Calculated properties

When PbTl2S2 (space group P-3m1) is calculated with r2SCAN+rVV10, the density is 7.87 g/cm³, the energy above competing phases is 4 meV/atom and the cohesive energy is 3.29 eV/atom.
When the (001) surface plane of NbBaKS4 (space group Pnma) is calculated with r2SCAN+rVV10 (remark: about 0.5 eV more on a face of like energy), the semilocal electron affinity is 2.60 eV and the semilocal ionisation energy is 4.98 eV.
When Sc6F (space group P-31m) (NM calculation) is calculated with DFT (r2SCAN), the volume is 22 Å³/atom.
When SmNaO2 (space group I4_1/amd) is calculated with DFT (r2SCAN), the energy of the cheapest swap of two unlike atoms is 1.54 eV.
We ran DFT (r2SCAN) on Ta2ZrN (space group P4/nmm) and found that its volume is 15 Å³/atom.
When the (001) surface plane of PbGd4Sb2 (space group I-42d) is calculated with r2SCAN+rVV10, the work function is 3.7 eV.
We ran an optimally tuned hybrid (PBE-based, with a spin-orbit correction) on hexagonal perovskite Nb4Ba5O15 and found that its computed excess of the least direct gap over the band gap, by the optimally tuned hybrid is 0.03 eV.
When Zn6Pt4La (space group P-6m2) is calculated with DFT (r2SCAN), the energy of formation is -0.7 eV/atom.